DFT results

Crystal & Space group & System & Method & Remark & Result \\
\hline
Hf2TiN & P63/mmc & (0001) surface & DFT (r2SCAN) & on the Hf side of (0001), with the saddle 0.70 eV below the gas & r2SCAN activation energy for H$_2$O dissociation from the gas phase 0.00 eV \\
ordered Ta$_{0.5}$Nb$_{0.5}$Al$_3$ & P4/mmm & - & DFT (r2SCAN) & - & signed spin polarisation of the current (majority +, minority −) 0.00 %; lowest Drude plasma frequency in any crystal direction 1.64 eV; plasma frequency maximized over polarization directions 1.83 eV; ρλ figure of merit 69.1 10⁻¹⁶ Ω m²; ρλ along the best axis 57.1 10⁻¹⁶ Ω m²; highest ρλ among the transport axes 77.2 10⁻¹⁶ Ω m² \\
Mg1 O6 Pb2 U1 & P2$_1$/c & - & hybrid DFT (HSE06) & - & calculated bandgap energy 2.77 eV \\
Pd4 Sb1 Si1(0 0 1) & Pnma & - & DFT (r2SCAN) & - & E$_{ad}$ of H using r²SCAN -0.29 eV; E$_{ad}$ of S using r²SCAN -1.104 eV; r2SCAN-calculated ΔΔE_ads(H − S) 0.82 eV \\
Cr3 Li2 O8 Ti1 & C2/m & - & hybrid DFT (HSE06) & - & net magnetic moment μ 0.00 μB/atom \\
In1 La1 Ni1 & P-62m & - & r²SCAN+rVV10 & - & E$_{surf}$ for the lowest-energy termination of the most easily formed face 1.02 J/m2; electron work function for the energetically most favorable surface orientation and termination 3.22 eV \\
Tm$_3$Ga$_5$O$_{12}$ garnet & - & - & HSE06+D3 & - & cell volume per atom 11.0 Å3/atom \\
K2NiF4-type Ba$_2$SnO$_4$ & - & - & hybrid DFT (HSE06) & - & calculated bandgap energy 4.37 eV \\
As1 Bi1 Ca2 O6 & Cmc2$_1$ & - & G0W0 from r²SCAN (with r²SCAN's spin-orbit coupling added) & - & calculated lowest direct G₀W₀ quasiparticle gap including SOC 5.05 eV; lowest direct bandgap relative to the fundamental bandgap (one-shot GW with spin-orbit interaction) 0.01 eV \\
GdBiTe3 & R3m & - & HSE06+D3 & - & calculated minimum vertical gap between the valence and conduction bands 1.18 eV; crystallographic density D$_x$ 7.66 g/cm³; decomposition energy ΔE$_d$ (compound minus competing phases) 63 meV atom⁻¹ \\
Cd2 Ge1 Te4 & I-4 & - & hybrid DFT (HSE06) & - & net magnetic moment μ 0.00 μB/atom \\
Ba15 Fe1 P48 & P1 & - & r²SCANh & the magnetic order is undecided & maximum local magnetic moment 3.43 Bohr magnetons; magnetisation μ$_{0M}$ 0.03 T \\
Nb3WMo6 & P21/m & (011) surface & DFT (r2SCAN) & - & WF 3.81 eV \\
As2 In1 K2 Na1 & Ibam & - & r²SCAN+rVV10 & - & degree of elongation of the equilibrium particle shape 1.03; equilibrium morphology flatness 1.86; largest {hkl} Wulff area fraction 50 %; weighted surface energy γ̄ (Wulff shape) 0.40 J/m2; formation energy ΔE$_f$ for a 5 nm crystallite -0.554 eV/atom; Wadell sphericity of the Wulff polyhedron 0.864 \\
As1 Be1 P1 Sn1 & Cc & - & r²SCAN+rVV10 & - & ΔE$_f$ -0.27 eV/atom \\
As1 Sc1 Te3 & P2$_1$/m & - & r²SCAN+rVV10 & - & net magnetic moment μ 0.00 μB/atom \\
Br6 Ca1 Cs4 & R-3c & - & r²SCAN+rVV10 & - & shear modulus 8 GPa; elastic modulus (E) 21 GPa \\
BaCa6O(PO4)4 & R-3m & (11-20) surface & DFT (r2SCAN) & - & valence band maximum below the vacuum level 3.78 eV \\
Mg5 Pt3 & C2/m & - & DFT (r2SCAN) & - & E$_{surf}$ for the lowest-energy termination of the most easily formed face 0.77 J/m2; electron work function for the energetically most favorable surface orientation and termination 3.33 eV \\
Mg32Si15Bi & Im-3m & - & r²SCANh & - & ΔE$_f$ -0.20 eV/atom \\
N1 Ti6 & P-31c & - & DFT (r2SCAN) & - & crystallographic density D$_x$ 4.65 g/cm³; decomposition energy ΔE$_d$ (compound minus competing phases) 11 meV atom⁻¹; cohesive energy 5.31 eV/atom; DOS at the Fermi level 0.74 per eV per atom \\
Nd2NiRuO6 & P21/c & (010) surface, slab: large & learned potential, on a structure that it relaxed and DFT didn't & - & H adsorption energy from a machine-learned potential (geometry optimized with that potential, not DFT) -1.47 eV \\
NaCaLuF6 & P3 & - & DFT (r2SCAN) & - & ΔE$_f$ -4.06 eV/atom \\
Ge4 Se6 Si1 & Cc & - & hybrid DFT (HSE06) & - & calculated minimum vertical gap between the valence and conduction bands 1.81 eV \\
Ga2SiTe & I-42d & - & hybrid DFT (HSE06) & - & calculated minimum vertical gap between the valence and conduction bands 1.56 eV \\
B2 Be3 Mo2 & Cmmm & - & DFT (r2SCAN) & - & maximum local magnetic moment 0.08 Bohr magnetons; magnetisation μ$_{0M}$ 0.09 T; magnitude of the spin polarisation P at the Fermi energy 6 % \\
As3 In4 Se1(2 1 0) & Pm-3m & - & r²SCAN+rVV10 & - & γ$_{surf}$ 0.68 J/m2 \\
catamarcaite Cu$_6$GeWS$_8$ & - & - & hybrid DFT (HSE06) & - & calculated bandgap energy 2.08 eV \\
Mo1 N4 Sr3 & C2/c & - & DFT (r2SCAN) & - & crystallographic density D$_x$ 4.58 g/cm³; decomposition energy ΔE$_d$ (compound minus competing phases) -67 meV atom⁻¹; cohesive energy 4.90 eV/atom \\
Ag1 C2 O2 & P2$_1$/c & - & a fit to the RPA's screening (on r²SCAN's bands) & - & screening parameter μ 1.38 Å⁻¹ \\
Au1 Sn1 Tm1 & F-43m & - & DFT (r2SCAN) & - & bulk modulus B 95 GPa \\
cubic ZnS & - & - & DFT (r2SCAN) & - & E$_b$ (hydrogenic donor) 39.8 meV; a$_B$* of a hydrogen-like donor 21.1 Å; static dielectric constant for point-charge screening 8.5 \\